Calculated properties

| Formula | Space group | Case | experimental value | Theory | Real part of the complex refractive index at 589 nm with excitonic effects |
|---|---|---|---|---|---|
| hexagonal YTlSe₂ | P6₃/mmc | biaxial ε_∥ = -1%, (0001) plane | - | HSE06+BSE | 3.264 |
| AlN | F-43m | +2% biaxial strain in the (001) plane, other dimensions held | unstrained AlN (P63mc): refractive index = 2.1 | G0W0+BSE | 2.292 |
| zinc-blende SiC | - | biaxial ε_∥ = +1%, (111) plane | unstrained SiC (cubic, F-43m): refractive index = 2.65 (at 589 nm) | HSE06+BSE | 2.768 |
| monoclinic CaAlSiN₃ | P2₁ | - | - | G0W0+BSE | 2.075 |
| MgZn2Se3 | P-4m2 | - | - | G0W0+BSE | 2.634 |
| Mg3CdO4 | C2/m | - | - | HSE06+BSE | 1.952 |
| cubic CaSiO₃ perovskite | Pm3̄m | - | CaSiO3 (phase not stated): refractive index = 1.62 | HSE06+BSE | 1.900 |
| monoclinic Be₂ZnCdSe₄ | Pm | - | - | HSE06+BSE | 2.797 |
| cubic ordered Mg₀.₇₅Zn₀.₂₅O | Pm3̄m | [111] axis strained by -4.5%, remaining dimensions unchanged | - | G0W0+BSE | 1.794 |
| hexagonal ScLuO₃ | P6̄m2 | - | - | HSE06+BSE | 2.010 |
| tetragonal Mg₂SnSiN₄ | I4̄2m | [100] axis strained uniaxially by -3% | - | HSE06+BSE | 2.324 |
| cubic ordered Ba₀.₂₅Ca₀.₇₅O | Pm3̄m | - | - | HSE06+BSE | 2.011 |
| γ-H₂CdO₂ | - | biaxial ε_∥ = +3%, (001) plane | unstrained H2CdO2 (P-3m1): refractive index = 1.802 (at 589 nm, middle principal value) | G0W0+BSE | 1.901 |
| YAlO2S | P4mm | - | - | HSE06+BSE | 2.208 |
| orthorhombic ordered Si₀.₅Ge₀.₅O₂ | Pnc2 | - | - | HSE06+BSE | 1.887 |
| orthorhombic YHS₂ | Pmn2₁ | - | - | HSE06+BSE | 2.443 |
| orthorhombic SrHfO₃ | Cmcm | - | - | HSE06+BSE | 2.108 |
| Ruddlesden-Popper Ba₂SnO₄ | I4/mmm | [001] axis strained uniaxially by +1% | - | G0W0+BSE | 2.080 |
| fluorite CdF₂ | - | - | refractive index = 1.576 (fluorite, single crystal, at 589 nm) | HSE06+BSE | 1.704 |
| monoclinic In₃SiCN₃ | Pm | keeping the Ga₃SiCN₃ lattice | - | HSE06+BSE | 2.534 |
| cubic Mg₂GeO₄ | Fd3̄m | biaxial ε_∥ = -1%, (001) plane | unstrained Mg2GeO4 (spinel, Fd-3m): refractive index = 1.768 (at 589 nm) | HSE06+BSE | 1.836 |
| zinc-blende BeSe | F-43m | +0.8% biaxial strain in the (110) plane | - | HSE06+BSE | 2.636 |
| rhombohedral Al₂O₃ | R3̄ | - | Al2O3 (phase not stated): refractive index = 1.768 (wavelength and polarisation not clearly stated) | G0W0+BSE | 1.742 |
| orthorhombic CaPbHf₂O₆ | Imm2 | biaxial ε_∥ = +2%, (100) plane | - | HSE06+BSE | 2.409 |